DFT results

At the r²SCAN level, tin copper germanide (SnCuGe) (space group F-43m) shows an E$_f$ of 0.17 eV per atom.
At the TPSS level, TiAgAl intermetallic (space group P6$_3$/mmc) shows an E$_f$ of -0.16 eV per atom.
According to PBEsol, lanthanum titanium bismuth oxide (LaTiBiO$_6$) (space group P312) has an E$_f$ of -2.38 eV per atom.
At the PBEsol level, ordered ScSe$_{0.75}$S$_{0.25}$ (space group Pm-3m) shows an E$_f$ of -1.74 eV per atom.
According to PET-MAD-S 1.6 (machine-learned potential), Cu$_2$TlAlS$_3$Se (space group P1) has an E$_f$ of -0.63 eV per atom.
At the r2SCAN+SOC level, TiNbGe$_2$Si$_2$ (space group F222) shows an E$_f$ of -0.43 eV per atom.
According to PET-OMAD-S (machine-learned potential), K3AuSe2 (space group R-3c) has an E$_f$ of -0.93 eV per atom.
According to rSCAN, Sr$_2$PtZn intermetallic (space group P4/mmm) has an E$_f$ of -0.48 eV per atom.
At the PBEsol+D3(BJ) level, thallium sodium silver selenide (TlNaAg$_2$Se$_2$) (space group P-3m1) (remark: doubtful: it relaxed to a cell whose proportions differ from the given one's by over 8%) shows an E$_f$ of -0.35 eV per atom.
At the HSE06 level, HfPt$_2$Au intermetallic (space group I4/mmm) shows an E$_f$ of -1.00 eV per atom.
According to HSE06, V$_2$SiMoC$_4$ (space group P3m1) has an E$_f$ of 0.15 eV per atom.
According to PBEsol, nickel tin antimonide (NiSnSb) (space group R-3m) has an E$_f$ of -0.15 eV per atom.
According to MACE-MPA-0 (machine-learned potential), calcium selenide (CaSe$_2$) (space group C2/c) (remark: doubtful) has an E$_f$ of -1.28 eV per atom.
At the r²SCAN level, cesium silver zinc telluride (CsAgZnTe$_2$) (space group I-4m2) shows an E$_f$ of -0.68 eV per atom.
At the SevenNet-l3i5 (machine-learned potential) level, CdZrIrNi intermetallic (space group F-43m) shows an E$_f$ of -0.38 eV per atom.
At the HSE06 level, Li$_2$Sr$_2$PAs (space group P-6m2) shows an E$_f$ of -1.12 eV per atom.
According to HSE06, TiV$_3$Ru$_4$ intermetallic (space group P4/mmm) (remark: doubtful: the cells may be in different spin or electronic states, so their differences needn't come from the stated change) has an E$_f$ of -0.49 eV per atom.
At the HSE06 level, zirconium gallium selenide (ZrGaSe) (space group P4/nmm) (remark: doubtful: it includes the strain energy of another functional's geometry) shows an E$_f$ of -1.08 eV per atom.
According to PET-MAD-S 1.6 (machine-learned potential), radium aluminum hydride (RaAl$_2$H$_6$) (space group R3m) has an E$_f$ of -0.05 eV per atom.
At the RPA@r2SCAN level, AgCu intermetallic (space group Pm-3m) shows an E$_f$ of 0.10 eV per atom.
At the r2SCAN+D3(BJ)-ATM level, lutetium scandium niobium oxide (LuScNb$_2$O$_8$) (space group Cm) shows an E$_f$ of -3.35 eV per atom.
According to r²SCAN, lithium gallium selenide (LiGaSe$_2$) (space group P-4m2) has an E$_f$ of -1.04 eV per atom.
According to HSE06, Ag$_3$Pd intermetallic (space group Pm-3m) has an E$_f$ of -0.11 eV per atom.
At the BEEF-vdW level, TaMoSi$_2$P$_2$ (space group P4mm) shows an E$_f$ of -0.45 eV per atom.